At the DFT-PBEsol level, a neutral vacant nickel site (next to 4 Fe and 8 Ni) in tetragonal FeNi6Sb (P4/mmm, no. 123) (32-atom cell) shows a mean radial displacement of the defect's first coordination shell (positive outward) of -0.034 Å and a largest host-atom relaxation distance of 0.046 Å.
At the optB88-vdW level, rhombohedral TiHfCN (R3m, no. 160) shows an average DOS within approximately ±0.4 eV of the Fermi level of 0.308 states/eV per atom.
In the lab, TiO2 (rutile, P42/mnm) shows a mean surface energy of 2.2 J/m² (surface enthalpy). At the DFT-PBEsol level, the (001) surface of TiO2-II (Pbcn, no. 60) (12.2 Å film) shows an E_surf of 1.2 J/m².
At the AM05 level, a substitutional nitrogen impurity at the germanium site in monoclinic GeSi5 (P2/m, no. 10) (1 in 4) (remark: doubtful: it includes the strain energy of another functional's geometry) shows a substitution energy E_sub of 1.3 eV.
At the rev-vdW-DF2 level, Cl substituting for Se in Mo2SeTe3 (P-6m2) (1 in 6) (remark: doubtful) shows a total spin moment ms of the cell of 0.366 μB and a largest local magnetic moment (spin contribution) of 0.085 μB.
According to DFT-PBE, tetragonal In2GaAlAs4 (P-42m, no. 111) has a calculated gap between the highest occupied and lowest unoccupied levels of 0.046 eV.
At the DFT-PBEsol level, Pd substituting for Ni (6-fold site) in AuBe5-type ZrNi5 (F-43m) (20% Pd) shows a total spin moment ms of the cell of 0.463 μB and a largest local magnetic moment (spin contribution) of 0.276 μB.
According to DFT-PBEsol, the (0001) surface of EuCd2As2 (P-3m1) (14.2 Å film) has a calculated bandgap of 0.0 eV.
According to HSE06@PBE, a thin (100)-oriented layer of SrCdGeTe4 (about 13 Å thick (on the ordered crystal's own axes)) has an E_vac − E_CBM of 4.7 eV.
According to DFT-PBEsol, orthorhombic In3PAs2 (C2221, no. 20) has a B0 of 60 GPa.
At the MACE-MPA-0 (machine-learned potential) level, a neutral magnesium-on-zinc antisite defect in cubic MgZn3O4 (Pm-3m, no. 221) (32-atom cell, from the pure elements) shows a formation energy E_f of -2.8 eV.
According to PET-OMAD-S (machine-learned potential), a substitutional selenium impurity at the phosphorus site in monoclinic Nb4As3P (Cm, no. 8) (1 in 6) has a substitution energy E_sub of 0.6 eV.
At the MACE-MPA-0+D3(BJ) (machine-learned potential) level, an ultrathin sheet of monoclinic CdZnCl4 (C2/m, no. 12) (2 layers) shows a cleavage energy Ecl of 0.2 J/m².
According to DFT (r2SCAN), the (001) surface of AgAl (I41/amd) (8.4 Å film) has an E_vac − EF of 4.5 eV.
At the DFT-PBEsol level, a substitutional zirconium impurity at the thorium site in orthorhombic ThAu (Cmcm, no. 63) (1 in 12) shows a substitution energy E_sub of 0.4 eV.
According to DFT-PBE, the (11-20) surface of PdCoO2 delafossite (8.4 Å film) has an average DOS within approximately ±0.2 eV of the Fermi level of 0.516 states/eV per atom.
According to PBEsol+D3(BJ), a neutral vacant arsenic site (site 3 of 5) in trigonal Ga6PAs5 (P3m1, no. 156) (36-atom cell, from the pure elements) has a formation energy E_f of 3.0 eV.
At the DFT-PBEsol level, a substitutional sodium impurity at the hafnium site in hexagonal Hf2TaNbN4 (P-6m2, no. 187) (1 in 8) shows an average DOS within approximately ±0.4 eV of the Fermi level of 0.286 states/eV per atom.
At the PBE0@PBE level, rhombohedral CsLaNF (R3m, no. 160) shows a calculated bandgap of 3.3 eV.
At the PET-OMat-S (machine-learned potential) level, orthorhombic InGa4As3Sb2 (Imm2, no. 44) shows a G_VRH of 28.96 GPa, a Young's modulus (Voigt–Reuss–Hill average) of 72.66 GPa, a Poisson's ratio νH in the Hill approximation of 0.255, a Vickers hardness (empirical model) of 4.373 GPa, a polycrystalline P-wave velocity of 4.104 km/s and an isotropic aggregate VS of 2.355 km/s.
At the DFT (r2SCAN) level, Au substituting for Ru in RuIrSi4 (P4/mmm) (1 in 4) shows an average DOS within approximately ±0.4 eV of the Fermi level of 0.399 states/eV per atom.
At the DFT (r2SCAN) level, the (100) surface of Co2NiSi6 (I4/mmm) (7.5 Å film) shows a mean nearest-neighbour distance of 2.292 Å, a film thickness measured between the outermost atomic centers of 5.896 Å and a minimum atomic pair distance r_min of 2.245 Å.
At the DFT-PBEsol level, the (11-20) surface of CdBe4S3Se2 (R3m) (5.4 Å film) shows an E_surf of 0.5 J/m².
According to vdW-DF-cx, a substitutional carbon impurity at the nitrogen site in monoclinic B2NAs (C2/m, no. 12) (25% C) has an average DOS within approximately ±0.4 eV of the Fermi level of 0.161 states/eV per atom.
According to DFT-PBE, the (11-20) surface of VNbN2 (P3m1) (9.3 Å film) has an E_vac − EF of 3.8 eV.
At the DFT-PBEsol level, tetragonal LaSi2TaO8 (I-4m2, no. 119) (remark: doubtful) shows a hole effective mass mh* harmonically averaged over directions of 1.226 m0.
As measured, Y2O3 (Ia-3) has a band gap of 5.6 eV (approximate value). At the DFT-PBEsol level, cubic Y2O3 (Ia-3) shows a calculated largest energy gap near the Fermi level of 4.036 eV and a calculated gap between the highest occupied and lowest unoccupied levels of 4.036 eV.
According to optB88-vdW, a neutral vacant tellurium site (site 1 of 3) in monoclinic Bi4Se3Te3 (Cm, no. 8) (30-atom cell, from the pure elements) (remark: doubtful: it includes the strain energy of another functional's geometry) has a formation energy E_f of 1.4 eV.
In experiments on HfSiO4 (hafnon (zircon structure), I41/amd), the formation enthalpy is -2050.6 kJ/mol, or -3.5422 eV/atom (298 K, drop solution calorimetry). According to DFT (r2SCAN), cubic HfSiO4 (F-43m, no. 216) (remark: doubtful: it includes the strain energy of another functional's geometry) has a heat of formation of -3.3 eV per atom.
According to PBE+D3(BJ), monoclinic CdZnAs2S6 (C2, no. 5) has a heat of formation of -0.3 eV per atom.
According to r2SCAN+D3(BJ), trigonal K3NaTeSeO6 (P3, no. 143) has a heat of formation of -1.7 eV per atom.
At the DFT (LDA) level, the (001) surface of tetragonal Au (I4/mmm, no. 139) (7.2 Å film) (remark: doubtful) shows an average DOS within approximately ±0.2 eV of the Fermi level of 0.320 states/eV per atom.